DFT results

Crystal & System & Functional & Remark & Defect-induced N 1s BE shift without final-state effects (one atom 3.3 Å from the defect center, higher signed value of the 2 site types there) [eV] \\
\hline
slab of Al0.25Ga0.75N with Si3N4-covered polar faces & N vacancy (charge +3; 0.8 Å into the Al0.25Ga0.75N from the interface at the N face (000-1) of Al0.25Ga0.75N; nearest its centre are Ga at 2.3 Å, Ga at 2.3 Å and Ga at 2.4 Å) in a stack & PBEsol on HSE06 geometries & atoms' shifts narrowly missed their lab check; one small model of the interface & 1.31 \\